Calculations on ScAuO2 (P63/mmc) with PBEsol+U (remark: without LO-TO splitting) yield a highest optical phonon frequency at Γ of 690 1/cm.
With PET-OMAD-S+D3(BJ) (machine-learned potential), we obtain for rhombohedral Zn3ScAlS6 (#160) (remark: without LO-TO splitting) a highest optical phonon frequency at Γ of 432 1/cm.